DFT results

formula & space group & system & method & result \\
\hline
Cu$_{2}$ZnSiS$_{2}$Se$_{2}$ & C2 & mercury at the copper position (HgCu), site fraction 1/8 & HSE06 & calculated widest gap near the Fermi level 1.646 eV; calculated gap between filled and empty levels 0.000 eV \\
PdIn$_{4}$ & P4/nbm & - & PBEsol & volume 22.9 Å³/atom \\
SrLa$_{7}$ & Immm & - & PBEsol & volume 36.1 Å³/atom \\
VMo2NbSe8 & P-6m2 & neutral H interstitial, 36-atom cell & rVV10 & largest shift of a host atom 0.086 Å \\
CuGa$_{4}$AlO$_{8}$ & F-43m & neutral oxygen vacancy (VO) (next to 1 Al and 3 Ga), 28-atom cell, chemical potentials of the pure elements & PBEsol & formation energy 5.63 eV \\
Sr$_{2}$TaNbO$_{6}$ & Fm-3m & - & mBEEF & formation energy -3.07 eV/atom \\
Ba$_{2}$Au$_{7}$Bi & P-4m2 & cadmium at the bismuth position (CdBi), site fraction 1/4 & r2SCAN & substitution energy -0.22 eV \\
SnSi$_{3}$C$_{2}$Ge$_{2}$ & P3m1 & (11-20) surface, 7.2 Å thick film & MACE-MPA-0 (machine-learned potential) & surface energy 0.70 J/m2 \\